Cu2BeSiTe4 in I-4 / HSEsol / computed least direct gap 1.78 eV / density 5.74 g/cm³ / energy above competing phases -14 meV/atom
lithium hafnium nitride (Li₂HfN₂) in P3̄m1 / DFT-HSE06 / computed least direct gap 3.86 eV / computed band gap with spin-orbit coupling 2.89 eV